First-principles data

Formula  Space group  Case  Theory  Remark  Energy relative to the P3m1 ordering with 33% unlike pairs [meV per atom]
MgZnO2  P3m1  P3m1 order with 17% unlike pairs  rigid-ion Morse (force field)  -  0.169
InAlSb2  R3m  -  DFT (PBEsol)  -  -1.015
Ga2PAs  P3m1  P3m1 order with 17% unlike pairs  GFN1-xTB (tight binding)  -  2.338
MgZn2O3  P3m1  P3m1 order with 17% unlike pairs  AM05  doubtful: it includes the strain energy of another functional's geometry  2.887
CuZn2O3  P3m1  P3m1 order with 17% unlike pairs  SevenNet-0 (machine-learned potential)  -  -17.19
NaBiTeSe  P3m1  P3m1 order with 50% unlike pairs  DFT (PBE)  -  19.22
CdZn2Se3  P6_3mc  -  Stillinger-Weber (force field)  -  0.000
In3P2As  P6_3mc  -  DFT (PBE)  doubtful: it includes the strain energy of another functional's geometry  0.056
Cd3SeTe2  P3m1  P3m1 order with 17% unlike pairs  DFT-LDA  -  -1.329
Zn3S2Se  P3m1  P3m1 order with 17% unlike pairs  r2SCAN+D3(BJ)  doubtful: it includes the strain energy of another functional's geometry  -0.132
YLuO3  P3m1  P3m1 order with 17% unlike pairs  HSEsol  doubtful: it includes the strain energy of another functional's geometry  0.244
CdHgS2  P3m1  P3m1 order with 50% unlike pairs  PET-MAD-S 1.6+D3(BJ) (machine-learned potential)  -  0.598
InGaAlP3  P3m1  P3m1 order with 17% unlike pairs  PBE+D3(BJ)  doubtful: it includes the strain energy of another functional's geometry  -0.461
SnSiGe2  R3m  -  GFN1-xTB (tight binding)  -  -12.88
Mg2ZnO3  P6_3mc  -  DFT-LDA  -  0.167
Cd2SSe  P3m1  P3m1 order with 17% unlike pairs  HSE06 hybrid DFT  doubtful: it includes the strain energy of another functional's geometry  -0.457
MgHgZnTe3  P3m1  P3m1 order with 50% unlike pairs  SevenNet-0 (machine-learned potential)  -  2.567
In2GaAs3  P3m1  P3m1 order with 17% unlike pairs  PBE0  doubtful: it includes the strain energy of another functional's geometry  -2.351
GaAlAs2  P3m1  P3m1 order with 50% unlike pairs  MACE-MPA-0 (machine-learned potential)  -  0.167
GaAlN2  P3m1  P3m1 order with 17% unlike pairs  SevenNet-0 (machine-learned potential)  -  3.197
Ga2AlN3  P3m1  P3m1 order with 17% unlike pairs  PW91  doubtful: it includes the strain energy of another functional's geometry  -0.866
HgZnTe2  R3m  -  LAK  doubtful: it includes the strain energy of another functional's geometry  -0.323
CoZnO2  P3m1  P3m1 order with 17% unlike pairs  MACE-MPA-0 (machine-learned potential)  -  -7.178
Ga2AlP3  P3m1  P3m1 order with 17% unlike pairs  PBE+D3  doubtful: it includes the strain energy of another functional's geometry  -0.587